Computed values

Within r²SCAN, Co<sub>4</sub>MoRhRuTa [Amm2] is found to have a formation energy of -0.07 eV per atom.
Within MACE-MPA-0 (machine-learned potential), a neutral S antisite on the W site (S<sub>W</sub>) (6-fold site) in a sheet of STeW (supercell size: 36 atoms, reference: pure elements) is found to have an energy of formation of 2.80 eV.
Within r²SCAN, a Mg atom occupying an Ag lattice site (Mg<sub>Ag</sub>) (5-fold site) in silver dichromate (Ag<sub>2</sub>Cr<sub>2</sub>O<sub>7</sub>) [P-1] (1 in every 8 substituted) is found to have a cell spin magnetic moment of 1 μ_B and a maximum site-projected spin moment of 0.713 μ_B.
Within GGA-PBEsol, AuNiSr<sub>3</sub> [C2/m] is found to have a computed VBM–CBM gap of 0.00 eV.
Within HISS, a (110)-oriented film of CaCuGaLa (around 10 angstroms thick, outermost calcium swapped out for barium) is found to have a computed VBM–CBM gap of 0.00 eV.
Within r²SCAN, a Pb atom occupying a Ga lattice site (Pb<sub>Ga</sub>) in CoGaRhZn [F-43m] (1 in every 8 substituted) is found to have a substitution energy E<sub>sub</sub> of 2.17 eV.
A neutral Zn antisite on the Hf site (Zn<sub>Hf</sub>) in CuHf<sub>4</sub>Zn [P4/mcc] (supercell size: 24 atoms, reference: pure elements) was studied in MACE-MPA-0 (machine-learned potential), where its energy of formation equals 0.38 eV.
The (100) facet of Ag<sub>3</sub>BaSn [I4mm] (film 7.4 angstroms in thickness) was studied in r²SCAN, where its E<sub>vac</sub> − E<sub>F</sub> equals 3.58 eV.